Crystal & Space group & Method & Density of states at the Fermi energy [per eV per atom] \\
\hline
tetragonal Sc$_3$TaIr$_4$ & I4/mmm & r2SCAN meta-GGA & 0.59 \\
tetragonal Mg$_7$Au$_2$Sn & I4/mmm & r2SCAN meta-GGA & 0.31 \\
monoclinic Mg$_6$PdIn$_3$ & P2$_1$/m & r2SCAN meta-GGA & 0.36 \\
monoclinic Pt$_3$Ge$_2$Si$_2$ & C2/m & r2SCAN meta-GGA & 0.25 \\
ScCuZn2 & F-43m & r2SCAN meta-GGA & 0.36 \\
tetragonal LaAuN & P4/nmm & r2SCAN meta-GGA & 0.27 \\
tetragonal Y$_5$Ir$_2$Zn & I4/mcm & r2SCAN meta-GGA & 0.69 \\
tetragonal La$_2$Ir$_4$Sn$_3$Sb & P$\bar{4}$m2 & r2SCAN meta-GGA & 0.38 \\
Nb2PtSe2S4 & C2/m & r2SCAN+rVV10 & 0.14 \\
cubic ZrNi$_4$Ru & F$\bar{4}$3m & r2SCAN meta-GGA & 1.32 \\
orthorhombic Y$_3$Cu$_8$Al$_3$ & Immm & r2SCAN meta-GGA & 0.49 \\
TlCu3S3 & Pm-3n & r2SCAN meta-GGA & 0.64 \\
cubic CaLaAuIn & F$\bar{4}$3m & r2SCAN meta-GGA & 0.67 \\
orthorhombic Ba$_3$Ta$_2$O$_7$ & Cmmm & r2SCAN+rVV10 & 0.38 \\
tetragonal Zr$_4$Ru$_5$Sn & P4/mmm & r2SCAN meta-GGA & 0.19 \\
V2RuIr & P21/m & r2SCAN meta-GGA & 0.59 \\
orthorhombic Cu$_4$Au$_2$Al & Cmmm & r2SCAN meta-GGA & 0.34 \\
monoclinic ScZr$_4$N & C2/c & r2SCAN meta-GGA & 0.96 \\
cubic BiPd$_6$O$_8$ & Fm$\bar{3}$m & r2SCAN meta-GGA & 0.33 \\
trigonal TiV$_3$Ga$_2$C$_2$ & P3m1 & r2SCAN meta-GGA & 0.44 \\
hexagonal Fe$_2$Ga$_2$S$_5$ & P6$_3$/mmc & r2SCAN+rVV10 & 0.56 \\
orthorhombic Sr$_3$In$_4$Sn$_4$ & Immm & r2SCAN meta-GGA & 0.36 \\
rhombohedral EuMo$_6$S$_8$ & R$\bar{3}$ & r2SCAN meta-GGA & 0.72 \\
YWGe3 & P63/mmc & r2SCAN meta-GGA & 0.24 \\
trigonal ordered YMg$_{0.5}$Zn$_{1.5}$ & P$\bar{3}$m1 & r2SCAN meta-GGA & 0.54 \\
monoclinic La$_4$Ag$_3$In$_2$ & C2/m & r2SCAN meta-GGA & 0.61 \\
orthorhombic Mn$_2$Ni$_3$Rh$_3$ & Pmmm & r2SCAN meta-GGA & 0.85 \\
tetragonal Y$_2$Ni$_3$PtP$_4$ & P$\bar{4}$m2 & r2SCAN meta-GGA & 0.35 \\
orthorhombic Ba$_2$Sn$_3$ & Cmce & r2SCAN meta-GGA & 0.59 \\
orthorhombic Ca$_2$Ga$_5$Sn & Cmcm & r2SCAN meta-GGA & 0.31 \\
tetragonal CeScSb & I4/mmm & r2SCAN+rVV10 & 0.66 \\
tetragonal Ti$_2$VNi$_9$ & P4/mmm & r2SCAN meta-GGA & 0.33 \\